DFT results

We ran DFT (PBEsol) on a (010) film of LaYO3 (about 8 Å thick (on the ordered crystal's own axes), with Lu for the outermost La) and found that its VBM depth below vacuum is 4.6 eV.
We ran DFT-LDA on Cs_i⁰ in dicesium tin hexaiodide double perovskite (36-atom cell, from the pure elements) (remark: doubtful: it includes the strain energy of another functional's geometry) and found that its energy of formation is -3.1 eV.
When V_Br⁰ in Pb2BrI3 (P3m1) (24-atom cell, from the pure elements) is calculated with PBE+D3 (remark: doubtful: it includes the strain energy of another functional's geometry), the energy of formation is 2.9 eV.
When a 2D slab of In4Te2SeS (Pm) (1 layer) is calculated with r2SCAN+SOC, the m_h* (harmonic average over directions) is 0.315 m0.
When a 2D slab of Ta3WS8 is calculated with DFT (PBE), the work function φ is 5.9 eV.
We ran PET-MAD-S 1.6 (machine-learned potential) on a (010) slab of AgInBi (Imm2) (8.4 Å film) and found that its surface energy σ is 0.2 J/m^2.
When a (001) film of SiO2 (about 8 Å thick, with Ge for the outermost Si) is calculated with DFT (PBE), the VBM depth below vacuum is 6.3 eV.
When SnGe2STe2 (Cm) is calculated with DFT (PBE), the unit-cell edge length a is 7.671 Å, the lattice constant b is 4.205 Å, the unit-cell edge length c is 10.30 Å, the theoretical density is 5.516 g/cm³, the average nearest-neighbor distance is 2.720 Å and the angle between the a and c axes of the conventional cell is 92.55 deg.
We ran DFT (PBE) on the (110) surface of fcc Ca (Fm-3m) (9.6 Å film) and found that its N(E) within ~0.2 eV of E_F is 1.464 states/eV per atom.
We ran DFT (PBE) on TiMo2 (Fmmm) and found that its N(E) within ~0.2 eV of E_F is 1.060 states/eV per atom and its mean Fermi speed is 4.495 10⁵ m/s.
When a 2D slab of Bi2As2S3Te3 is calculated with HSE06 hybrid DFT, the calculated band gap E_g is 0.9 eV.
When a (10-10) slab of HfRhGa (P-62m) (18.8 Å film) is calculated with DFT (PBE), the work function φ is 4.2 eV.
When a (11-20) slab of Ga2AuBi3 (P6/mmm) (5.4 Å film) is calculated with DFT (PBE) (remark: doubtful: it includes the strain energy of another functional's geometry), the surface energy σ is 0.2 J/m^2.
We ran DFT (PBEsol) on a neutral Na vacancy in NaMnO2 (P-1) (24-atom cell) and found that its calculated max. energy gap near E_F is 0.575 eV and its calculated E_gap (HOMO-LUMO) is 0.575 eV.
We ran DFT (PBEsol) on Cu_Cd in orthorhombic cadmium metastannate (1 in 8) and found that its unit-cell edge length a is 5.607 Å, its lattice constant b is 7.887 Å, its unit-cell edge length c is 5.482 Å, its mean dopant–neighbour distance over the 8 closest atoms is 2.594 Å and its per-atom volume change ΔV/V_0 is -0.619 %.
When Co4HfZrSi4 (C2/m) is calculated with DFT (PBE), the formation energy per atom is -0.8 eV atom⁻¹.
When a 2D slab of Bi2Te2Se (R-3m) (2 layers) is calculated with DFT (PBE), the m_h* (harmonic average over directions) is 0.253 m0.
We ran PET-MAD-S 1.6 (machine-learned potential) on Zr2SnPtS8 (C2/m) and found that its V/N is 23 Å³ per atom.
When a (001) slab of scheelite-type yttrium chromate(V) (5.6 Å film) is calculated with SevenNet-0 (machine-learned potential), the surface energy σ is 0.5 J/m^2.
We ran HSE06 hybrid DFT on a (110) slab of zircon-type bismuth vanadium tetraoxide (7.8 Å film) and found that its calculated band gap E_g is 3.5 eV.
When a (110) slab of TiTaRu2 (P4/mmm) (4.4 Å film) is calculated with DFT (PBE), the average nearest-neighbor distance is 2.565 Å, the extent of the slab's atomic coordinates along the surface normal is 2.169 Å and the minimum distance between any two atoms is 2.562 Å.
When TaOs2Al (Fm-3m) is calculated with DFT (PBEsol), the V/N is 15 Å³ per atom.
When Sn2Ge2Se2TeS (Pm) is calculated with rVV10, the V/N is 28 Å³ per atom.
When a 2D slab of Sn2S3Se (P21/m) (2 layers) is calculated with r2SCAN+D3(BJ), the average nearest-neighbor distance is 2.583 Å, the thickness d from the bottommost to the topmost atom is 9.361 Å and the mean interlayer d-spacing is 6.075 Å.
When In4HfGeSi2O14 (Cm) is calculated with HSEsol (remark: doubtful: it includes the strain energy of another functional's geometry), the In2GeSiO7–In2HfSiO7 mixing energy (Cm endmembers as reference) is 10.89 meV/atom.
We ran PBE+D3(BJ) on a (11-20) slab of Zn2SSe (R3m) (7.8 Å film) (remark: doubtful: it includes the strain energy of another functional's geometry) and found that its surface energy σ is 0.6 J/m^2.
We ran DFT (PBE) on the (110) surface of WMoSi4 (P4/mmm) (4.5 Å film) and found that its N(E) within ~0.2 eV of E_F is 0.704 states/eV per atom.
When the (11-20) surface of Al2PAs (P3m1) (7.8 Å film) is calculated with DFT (PBEsol) (remark: doubtful: it includes the strain energy of another functional's geometry), the surface energy σ is 0.8 J/m^2.
We ran MACE-MPA-0 (machine-learned potential) on a (001) slab of anatase-type zirconium(IV) oxide (8.1 Å film) and found that its surface energy σ is 1.1 J/m^2. Experiment gives ZrO2 (monoclinic, P21/c) a mean surface energy of 2.9 J/m² (surface enthalpy, hydrated surface, averaged over facets, calorimetry on nanoparticles).
We ran PBE+D4 on the (110) surface of CuPN2 (I-42d) (7.7 Å film) and found that its VBM depth below vacuum is 5.6 eV.
When SeS3 (Cmc21) is calculated with rev-vdW-DF2, the calculated band gap E_g is 0.0 eV.
When Na3SbSe2S2 (Fmm2) is calculated with PET-OMat-S (machine-learned potential), the formation energy per atom is -0.8 eV atom⁻¹.